Simulation summary

According to r2SCAN+rVV10, the reaction Ge-O + H2O → Ge-OH + H-O of one molecule with one Ge-O bond in GeO2 glass (prior to gas exposure, at one typical 1.75 Å bond between the Ge to be attacked (bound to 4 O) and the leaving O (bound to 2 Ge, bond angle 132°)) (remark: a learned potential made the glass) has a Bader charge of the attacked Ge of 2.50 e and a Bader charge of the leaving O of -1.26 e.